| formula | case | method | remark | result |
|---|---|---|---|---|
| oxidative addition reaction Ir(acac)(CO)2 + H2 → IrH2(acac)(CO)2 in the gas phase | acac: acetylacetonate | transition-state theory with Eckart tunneling on ωB97M-V//ωB97X-D3(BJ) | this method missed its lab check on rates; may be far slower at low pressure | decadic logarithm of the fraction of reactive collisions in the infinite-pressure limit at 100 °C -16.3; decadic logarithm of the fraction of reactive collisions in the infinite-pressure limit at 200 °C -13.4; decadic logarithm of the fraction of reactive collisions in the infinite-pressure limit at 300 °C -11.6; decadic logarithm of the fraction of reactive collisions in the infinite-pressure limit at 400 °C -10.3 |
| the gas-phase protolysis SiCl4 + N2H4 → SiCl3NHNH2 + HCl | - | transition-state theory with Eckart tunneling on ωB97M-V//ωB97X-D3(BJ) | this method missed its lab check on rates | decadic logarithm of the fraction of reactive collisions in the infinite-pressure limit at 100 °C -12.8; decadic logarithm of the fraction of reactive collisions in the infinite-pressure limit at 200 °C -11.1; decadic logarithm of the fraction of reactive collisions in the infinite-pressure limit at 300 °C -10.0; decadic logarithm of the fraction of reactive collisions in the infinite-pressure limit at 400 °C -9.2 |
| amorphous Si3N4 with 4.3×10¹⁴ cm⁻² NH2 and 4.3×10¹⁴ cm⁻² NH | reaction N-H* + Hf(NEtMe)4 → N-Hf(NEtMe)3* + HNEtMe (Hf(NEtMe)4 = tetrakis(ethylmethylamido)hafnium) at a full inhibitor layer of acetylacetone (enol) (bound by Hacac + NH2* → C5H7O2* + NH3; 3.4 per nm²), less one molecule per cell,, 1.16 nm² cell, gas at 10 Pa | transition-state theory on rev-vdW-DF2//r2SCAN+rVV10 | not checked against measurements; from a constrained structure, not a true saddle; its edge-sharing tetrahedra may be unusually reactive; one patch of a glass that a learned potential made; the slab has a lower form; with estimated vibrations | log10 of the fraction of impinging molecules that react at 250 °C -27.0 |
| bare (110) face of tungsten | reaction CF3C2H4SH → C3H4F3S* + H* (by S-H scission), 1.13 nm² cell, gas at 10 Pa | transition-state theory on optB88-vdW//r2SCAN+rVV10 | r2SCAN+rVV10 missed its lab check on sticking probabilities; an upper limit; no saddle was found | log10 of the fraction of impinging molecules that react at 250 °C 0.0 |
| gas-phase protolysis Pt(MeCp)(CH3)3 + N2H4 → Pt(NH2NH)(MeCp)(CH3)2 + CH4 | - | transition-state theory with Eckart tunneling on ωB97M-V//ωB97X-D3(BJ) | this method missed its lab check on rates | decadic logarithm of the fraction of reactive collisions in the infinite-pressure limit at 100 °C -30.9; decadic logarithm of the fraction of reactive collisions in the infinite-pressure limit at 200 °C -25.9; decadic logarithm of the fraction of reactive collisions in the infinite-pressure limit at 300 °C -22.4; decadic logarithm of the fraction of reactive collisions in the infinite-pressure limit at 400 °C -20.0 |
| bare Ru(0001) | reaction C4H10O3P* + H2O → BuPO3H2 + OH* at a full inhibitor layer of butylphosphonic acid (bound by BuPO3H2 → PC4H10O3* + ½ H2; 5.7 per nm²), 1.57 nm² cell, gas at 10 Pa | transition-state theory on rev-vdW-DF2//r2SCAN+rVV10 | r2SCAN+rVV10 missed its lab check on layers' densities and losses; a higher saddle may lie on the way; a lower path may exist | log10 of the fraction of impinging molecules that react at 250 °C -16.2 |
| the gas-phase abstraction In(CH3)3 + OH → In(CH2)(CH3)2 + H2O | - | transition-state theory with Eckart tunneling on ωB97M-V//ωB97X-D3(BJ) | in ωB97M-V at 300 °C it's limited by collisions, so only an upper bound; overstated, as the saddle lies below the reactants | decadic logarithm of the fraction of reactive collisions in the infinite-pressure limit at 100 °C 0.0; decadic logarithm of the fraction of reactive collisions in the infinite-pressure limit at 200 °C 0.0; decadic logarithm of the fraction of reactive collisions in the infinite-pressure limit at 300 °C -0.1; decadic logarithm of the fraction of reactive collisions in the infinite-pressure limit at 400 °C -0.3 |
| ligand-exchange pathway from IrF6 + SiH2I2 to IrF5I + SiH2FI in the gas phase | - | transition-state theory with Eckart tunneling on ωB97M-V//ωB97X-D3(BJ) | not checked against measurements; in ωB97M-V at 300 °C it's limited by collisions, so only an upper bound; one step's saddle wasn't found in DFT; overstated, as the saddle lies below the reactants; strong spin-orbit coupling is left out | decadic logarithm of the fraction of reactive collisions in the infinite-pressure limit at 100 °C 0.0; decadic logarithm of the fraction of reactive collisions in the infinite-pressure limit at 200 °C 0.0; decadic logarithm of the fraction of reactive collisions in the infinite-pressure limit at 300 °C 0.0; decadic logarithm of the fraction of reactive collisions in the infinite-pressure limit at 400 °C 0.0 |
| ligand-exchange pathway from MoF6 + SiH2I2 to MoF5I + SiH2FI in the gas phase | - | transition-state theory with Eckart tunneling on ωB97M-V//ωB97X-D3(BJ) | not checked against measurements | decadic logarithm of the fraction of reactive collisions in the infinite-pressure limit at 100 °C -19.2; decadic logarithm of the fraction of reactive collisions in the infinite-pressure limit at 200 °C -16.3; decadic logarithm of the fraction of reactive collisions in the infinite-pressure limit at 300 °C -14.4; decadic logarithm of the fraction of reactive collisions in the infinite-pressure limit at 400 °C -13.0 |
| bare TiN(100) surface | reaction [C2H5O]* + MoOCl4 → Cl* + [C2H5O]MoOCl3 at a full inhibitor layer of ethanol (bound by EtOH → C2H5O* + ½ H2; 6.7 per nm²), less one molecule per cell,, 1.78 nm² cell, gas at 10 Pa | transition-state theory on rev-vdW-DF2//r2SCAN+rVV10 | not checked against measurements; no saddle was found; the products lie above the transition state; with estimated vibrations | log10 of the fraction of impinging molecules that react at 400 °C 0.0 |
| gas-phase reaction Si(CH3)3(NHSi(CH3)3) + HOSiH2OSiH2OH → Si(CH3)3(OSiH2OSiH2OH) + Si(CH3)3(NH2) | path: proton relay through the neighboring OH; second reactant: a molecular model of a pair of neighbouring silanols; surface modeled: silica | transition-state theory with Eckart tunneling on ωB97M-V//ωB97X-D3(BJ) | not checked against measurements; the direct proton transfer may be lower; part of the path wasn't followed, so the barrier may be higher | decadic logarithm of the fraction of reactive collisions in the infinite-pressure limit at 100 °C -17.5; decadic logarithm of the fraction of reactive collisions in the infinite-pressure limit at 200 °C -15.7; decadic logarithm of the fraction of reactive collisions in the infinite-pressure limit at 300 °C -14.5; decadic logarithm of the fraction of reactive collisions in the infinite-pressure limit at 400 °C -13.7 |
| a-Al2O3 with a surface OH coverage of 7.2 per nm² | reaction [C4H9O3P]H* + Hf(NMe2)4 → [C4H9O3P]Hf(NMe2)3* + HNMe2 (Hf(NMe2)4 = tetrakis(dimethylamido)hafnium) at a full inhibitor layer of butylphosphonic acid (bound by BuPO3H2 + OH* → PC4H10O3* + H2O; 5.4 per nm²), less one molecule per cell,, 1.11 nm² cell, gas at 10 Pa | transition-state theory on r2SCAN+rVV10 | not checked against measurements; an upper limit; one patch of a glass that a learned potential made; the reference layer relaxed to a lower form; the slab has a lower form; with estimated vibrations | log10 of the fraction of impinging molecules that react at 250 °C 0.0 |
| bare (111) face of copper | reaction [C4H9O3P]H* + MoCl5 → [C4H9O3P]MoCl4* + HCl at a full inhibitor layer of butylphosphonic acid (bound by BuPO3H2 → PC4H10O3* + ½ H2; 5.4 per nm²), 1.48 nm² cell, gas at 10 Pa | transition-state theory on r2SCAN+rVV10 | not checked against measurements; from a constrained structure, not a true saddle; with estimated vibrations | log10 of the fraction of impinging molecules that react at 400 °C -23.2 |
| gas-phase oxidative addition Mo(CH2CHCH2)Cp(CO) + CH3OH → MoH(CH2CHCH2)(CH3O)Cp(CO) | - | transition-state theory with Eckart tunneling on ωB97M-V//ωB97X-D3(BJ) | this method missed its lab check on rates; part of the path wasn't followed, so the barrier may be higher; may be far slower at low pressure | decadic logarithm of the fraction of reactive collisions in the infinite-pressure limit at 100 °C -8.3; decadic logarithm of the fraction of reactive collisions in the infinite-pressure limit at 200 °C -7.9; decadic logarithm of the fraction of reactive collisions in the infinite-pressure limit at 300 °C -7.5; decadic logarithm of the fraction of reactive collisions in the infinite-pressure limit at 400 °C -7.3 |
| ligand-exchange pathway from TaI5 + Al(C2H5)3 to Ta(C2H5)I4 + Al(C2H5)2I in the gas phase | - | transition-state theory with Eckart tunneling on ωB97M-V//ωB97X-D3(BJ) | not checked against measurements; overstated, as the saddle lies below the reactants | decadic logarithm of the fraction of reactive collisions in the infinite-pressure limit at 100 °C -2.5; decadic logarithm of the fraction of reactive collisions in the infinite-pressure limit at 200 °C -3.5; decadic logarithm of the fraction of reactive collisions in the infinite-pressure limit at 300 °C -4.1; decadic logarithm of the fraction of reactive collisions in the infinite-pressure limit at 400 °C -4.5 |
| Si(100) (2×1) reconstructed surface with every dimer atom capped by one H | reaction Si-H* + Mo(NMe2)4 → Si-Mo(NMe2)3* + HNMe2 (Mo(NMe2)4 = tetrakis(dimethylamido)molybdenum), 1.18 nm² cell, gas at 10 Pa | transition-state theory on rev-vdW-DF2//r2SCAN+rVV10 | this method missed its lab check on sticking probabilities; a higher saddle may lie on the way | log10 of the fraction of impinging molecules that react at 250 °C -5.9 |
| OH-terminated a-WO3 (4.1 OH/nm²) as a model for tungsten native oxide | reaction O-H* + SiMe3(NMe2) → O-SiMe3* + HNMe2 (SiMe3(NMe2) = (dimethylamino)trimethylsilane), 1.46 nm² cell, gas at 10 Pa | transition-state theory on rev-vdW-DF2//r2SCAN+rVV10 | this method missed its lab check on sticking probabilities; a higher saddle may lie on the way; a lower path may exist; no saddle was found; one patch of a glass that a learned potential made; with estimated vibrations | log10 of the fraction of impinging molecules that react at 250 °C -0.3 |
| the gas-phase ligand exchange Pt(MeCp)(CH3)3 + Al(CH3)2Cl → Pt(MeCp)(CH3)2Cl + Al(CH3)3 | - | transition-state theory with Eckart tunneling on ωB97M-V//ωB97X-D3(BJ) | not checked against measurements | decadic logarithm of the fraction of reactive collisions in the infinite-pressure limit at 100 °C -18.8; decadic logarithm of the fraction of reactive collisions in the infinite-pressure limit at 200 °C -16.3; decadic logarithm of the fraction of reactive collisions in the infinite-pressure limit at 300 °C -14.5; decadic logarithm of the fraction of reactive collisions in the infinite-pressure limit at 400 °C -13.3 |
| gas-phase reaction WF6 + B(OH)(OSiH3)2 → W(OB(OSiH3)2)F5 + HF | second reactant: a molecular model of boron's hydroxyl; surface modeled: silica | transition-state theory with Eckart tunneling on ωB97M-V//ωB97X-D3(BJ) | not checked against measurements | decadic logarithm of the fraction of reactive collisions in the infinite-pressure limit at 100 °C -17.0; decadic logarithm of the fraction of reactive collisions in the infinite-pressure limit at 200 °C -14.7; decadic logarithm of the fraction of reactive collisions in the infinite-pressure limit at 300 °C -13.1; decadic logarithm of the fraction of reactive collisions in the infinite-pressure limit at 400 °C -12.0 |
| gas-phase reaction RuO4 + cyclo[NHSiH2NHSiH2] → RuO3(cyclo[NSiH2NHSiH2])(OH) | second reactant: a molecular model of a silazane ring of two Si; surface modeled: silicon nitride | transition-state theory with Eckart tunneling on ωB97M-V//ωB97X-D3(BJ) | not checked against measurements; a structure keeps a stray imaginary mode; spin-contaminated | decadic logarithm of the fraction of reactive collisions in the infinite-pressure limit at 100 °C -23.6; decadic logarithm of the fraction of reactive collisions in the infinite-pressure limit at 200 °C -19.7; decadic logarithm of the fraction of reactive collisions in the infinite-pressure limit at 300 °C -17.1; decadic logarithm of the fraction of reactive collisions in the infinite-pressure limit at 400 °C -15.2 |
| a-HfO2 with a surface OH coverage of 6.7 per nm² | reaction [C2H5O]* + Hf(OtBu)4 → OtBu* + [C2H5O]Hf(OtBu)3 (Hf(OtBu)4 = tetrakis(tert-butoxo)hafnium) at a full inhibitor layer of ethanol (bound by EtOH + OH* → C2H5O* + H2O; 5.9 per nm²), 1.19 nm² cell, gas at 10 Pa | transition-state theory on ωB97M-V//r2SCAN+rVV10 | not checked against measurements; from a constrained structure, not a true saddle; one patch of a glass that a learned potential made; the constraint may raise the top; with estimated vibrations | log10 of the fraction of impinging molecules that react at 250 °C -28.2 |
| bare (110) face of molybdenum | reaction OctSH → C8H17S* + H* (by S-H scission; OctSH = 1-octanethiol), 1.54 nm² cell, gas at 10 Pa | transition-state theory on rev-vdW-DF2//r2SCAN+rVV10 | this method missed its lab check on sticking probabilities; an upper limit; no saddle was found | log10 of the fraction of impinging molecules that react at 250 °C 0.0 |
| amorphous TiO2 with 4.1 OH per nm² | reaction [C2H5O]* + Hf(NMe2)4 → NMe2* + [C2H5O]Hf(NMe2)3 (Hf(NMe2)4 = tetrakis(dimethylamido)hafnium) at a full inhibitor layer of ethanol (bound by EtOH + OH* → C2H5O* + H2O; 4.1 per nm²), less one molecule per cell,, 1.46 nm² cell, gas at 10 Pa | transition-state theory on optB88-vdW//r2SCAN+rVV10 | not checked against measurements; a higher saddle may lie on the way; no saddle was found; one patch of a glass that a learned potential made; the products lie above the transition state; with estimated vibrations | log10 of the fraction of impinging molecules that react at 250 °C -1.1 |
| bare WC(0001), ending in W | reaction MoCl5 → MoCl4* + Cl*, 0.88 nm² cell, gas at 10 Pa | transition-state theory on r2SCAN+rVV10 | this method missed its lab check on sticking probabilities; a lower, reacted state exists; an upper limit; no saddle was found | log10 of the fraction of impinging molecules that react at 250 °C 0.0 |